Computed values

compound	case	method	remark	quadrupole interaction constant C_Q of the ⁷¹Ga nucleus [MHz]
InGaZnO4 with an amorphous structure	Ga atom (bonded to 5 O; 3.48 Å from the defect) at an O vacancy holding two H (charge 0; as two H on metals; the missing O was bonded to 1 Ga and 2 Zn; nearest metals Zn at 1.5 Å, Zn at 2.7 Å, Zn at 2.8 Å, Zn at 3.5 Å and Ga at 3.5 Å)	LAK on r²SCAN geometries	such values missed their lab check; a learned potential made the glass; the structure isn't a minimum in HSE06; includes a lasting rearrangement of the glass	-13.3